Computed values

Within r²SCAN+D3(BJ), Zr$_3$NbO$_8$ in #25 (remark: doubtful: it includes the strain energy of another functional's geometry) is found to have an E$_f$ of -3.4 eV atom⁻¹. Within vdW-DF-cx, In$_4$B$_2$P$_3$Sb$_2$As in #8 is found to have an E$_f$ of 0.1 eV atom⁻¹. Within PBE, monoclinic In<sub>2</sub>GaAlP<sub>2</sub>As<sub>2</sub> in Cm, No. 8 is found to have an E$_f$ of -0.3 eV atom⁻¹. Within PBEsol, PbSi$_3$C$_2$Ge$_2$ in #38 is found to have an E$_f$ of 0.5 eV atom⁻¹. GaTlMg$_2$I$_8$ in #65 was studied in PBE (remark: doubtful: it includes the strain energy of another functional's geometry), where its E$_f$ equals -0.8 eV atom⁻¹. AlIn$_4$PAs$_4$ in #107 was studied in rSCAN (remark: doubtful: it includes the strain energy of another functional's geometry), where its E$_f$ equals -0.1 eV atom⁻¹. MoMn in Cmmm was studied in MACE-MPA-0 (machine-learned potential), where its E$_f$ equals 0.1 eV atom⁻¹. TiTaN$_2$ in #44 was studied in rSCAN (remark: doubtful: it includes the strain energy of another functional's geometry), where its E$_f$ equals -1.5 eV atom⁻¹. Within PET-OMat-S (machine-learned potential), Mg$_2$SSe in #156 is found to have an E$_f$ of -1.3 eV atom⁻¹. Within PBEsol, copper antimony ditelluride (CuSbTe$_2$) in #166 is found to have an E$_f$ of 0.0 eV atom⁻¹. RbCa4AsO3 in P-6m2 was studied in r2SCAN, where its E$_f$ equals -2.1 eV atom⁻¹. Cu$_7$Ag$_2$NiPt$_2$ in #47 was studied in SevenNet-0 (machine-learned potential), where its E$_f$ equals 0.0 eV atom⁻¹. Within PBE, PtTaSi$_2$ in #123 is found to have an E$_f$ of -0.4 eV atom⁻¹. Mo2SSe3 in P-3m1 (P-3m1 order with 5% unlike pairs) was studied in PET-OMat-S+D3(BJ) (machine-learned potential), where its E$_f$ equals -0.8 eV atom⁻¹. FeMoTi$_2$ in #10 was studied in r2SCAN (remark: doubtful: it includes the strain energy of another functional's geometry), where its E$_f$ equals 0.0 eV atom⁻¹. Within PBEsol, paraelectric LiNbO3 in R-3c is found to have an E$_f$ of -2.7 eV atom⁻¹. In experiments on LiNbO3 (R3c), the formation enthalpy is -1338 kJ/mol.